Q: What does HSE06 give for Ga2AlIn3P3Sb3 in No. 159?
A: The energy difference ΔE with respect to the P31m arrangement having 67% dissimilar-atom pairs is 0.076 meV atom⁻¹.

Task: estimate the rSCAN result for Ga2AlAg3S6 in No. 159 (remark: doubtful: it includes the strain energy of another functional's geometry).
Answer: energy difference ΔE with respect to the P31m arrangement having 67% dissimilar-atom pairs -0.060 meV atom⁻¹